Calculated properties

Ge on Hf's site near the interface of amorphous HfO2 on amorphous SiO2, 0.1 Å into the amorphous HfO2 from interface 2, at a site bonded to 7 O
functional: TASK
remark: one site in one model; one charge is only metastable; the glass itself may hold the carrier; not converged with the cell's size; the same calculation in HSE06 missed its lab check
transition level above valence band of amorphous HfO2 (+1/0): -0.66 eV